DFT results

Compound  Symmetry  System  Method  Result
In₃GaTe₂Se₂  F222, No. 22  +1.5% biaxial strain parallel to (100), zero out-of-plane strain  DFT (PBE)  nearest-neighbor distance averaged over all atoms 2.916 Å; shortest bond length from Te to its first coordination sphere 2.844 Å; longest Te bond length in the first coordination shell 2.844 Å
Mg₂ZnO₃  Immm, No. 71  -  DFT (PBEsol)  V/N 9.5 Å^3/atom